Simulation summary

HSE06 ΔSCF predicts that the mean line of the regular Ga atoms inside the GaAs in a stack of commensurately strained Al$_{0.25}$Ga$_{0.75}$As on (001) GaAs (remark: one small model of the interface; the alloy is an ordered stand-in) has a difference of the Ga 2p binding energy from that of gaseous GaCl3 (the solid's counted from the valence band maximum of GaAs, and the gas's from the vacuum level) of -9.68 eV.
r2SCAN ΔSCF on HSE06 geometries predicts that the mean line of the regular Ga atoms inside the In0.5Ga0.5As in a stack of Al$_2$O$_3$/In$_{0.5}$Ga$_{0.5}$As(110) interface (remark: one small model of the interface; the alloy is an ordered stand-in) has a difference of the Ga 2p binding energy from that of gaseous GaCl3 (the solid's counted from the valence band maximum of In0.5Ga0.5As, and the gas's from the vacuum level) of -9.32 eV.